formula & space group & case & functional & remark & volume [Å3/atom] \\
\hline
Al$_2$PtIrMg$_4$ & P$\bar{6}$m2, #187 & external pressure of 6 GPa & HSE06 hybrid DFT & - & 16.6 \\
CsAgCdSe2 & I-4m2 & - & GGA-PBEsol & - & 27.7 \\
Fe$_2$MnSi$_3$ & Cmmm, #65 & - & PET-OMat-S (machine-learned potential) & - & 13.3 \\
Ag$_4$Pd$_2$Ti & C2/m, #12 & under uniaxial strain of +1% in the [010] direction & PET-OMat-S (machine-learned potential) & - & 16.7 \\
Pb$_2$Cd$_3$Se$_5$ & Imm2, #44 & - & HSE06 hybrid DFT & - & 32.8 \\
NiPdPt$_4$ & Cmmm, #65 & - & MACE-MPA-0 (machine-learned potential) & - & 15.2 \\
Ba4AsCl5 & Immm & - & SOGGA & - & 34.7 \\
GaSc$_2$YN$_4$ & P1, #1 & Cm ordering, 46% unlike pairs & GGA-PBEsol & doubtful: it relaxed to a cell whose proportions differ from the given one's by over 8% & 11.7 \\
Sn$_2$Mn$_3$ & Pnma, #62 & -1.5% isotropic strain within the (001) plane & GGA-PBEsol & - & 15.5 \\
Ga$_3$ZnTi$_2$ & Cmmm, #65 & - & r2SCAN meta-GGA & - & 15.2 \\
Mg3Zn2Se2Te3 & Imm2 & - & r2SCAN meta-GGA & - & 28.8 \\
AlIn$_6$Sb$_7$ & R3m, #160 & under uniaxial strain of -2% in the [0001] direction & r2SCAN meta-GGA & - & 34.0 \\